DFT results

| formula | space group | case | method | remark | result |
|---|---|---|---|---|---|
| A-type plutonium sesquioxide | - | - | GGA-PBEsol | doubtful | density of states within about 0.2 eV of the Fermi energy 1.914 states/eV per atom; electron spin polarization in an energy window around E_F 100 % |
| Pd5Ag | C2/m | +1% biaxial strain in the (001) plane | r²SCAN | - | density of states within about 0.2 eV of the Fermi energy 1.626 states/eV per atom; energy relative to the unstrained structure 2.525 meV/atom; mean biaxial stress (tension positive) 2.513 GPa |
| Co3Ti | Fm-3m | - | LDA | - | density of states within about 0.2 eV of the Fermi energy 2.108 states/eV per atom; mean Fermi speed 1.119 10⁵ m/s; electron spin polarization in an energy window around E_F -81.60 %; highest spin moment of any atom 1.390 μ_B |
| AuCuPtSc | Pmmm | +2.25% biaxial strain in the (001) plane, other dimensions held | LDA | - | density of states within about 0.2 eV of the Fermi energy 0.721 states/eV per atom; mean Fermi speed 3.732 10⁵ m/s |